C, sheet, +1% uniaxial strain in its plane, at right angles to a shortest lattice vector by CHGNet 0.3.0 (machine-learned potential) -> ΔE vs. the undeformed cell 1.489 meV per atom, uniaxial membrane stress (negative in compression) 2.076 N/m
h-boron nitride (space group P63/mmc), (0001) biaxial strain, ε = -1% by rev-vdW-DF2 -> ΔE vs. the undeformed cell 6.288 meV per atom, mean in-plane stress (negative in compression) -11.29 GPa
γ-gallium selenide (space group R3m), (0001) biaxial strain, ε = -0.75% by PBE+D3(BJ) -> ΔE vs. the undeformed cell 1.131 meV per atom, mean in-plane stress (negative in compression) -0.857 GPa
ordered Ga0.75Al0.25As (space group R3m), uniaxial strain ε = +4.5% along [1-100] by PET-OMat-S (machine-learned potential) -> ΔE vs. the undeformed cell 14.69 meV per atom, applied uniaxial stress (σ > 0 for tension) 4.386 GPa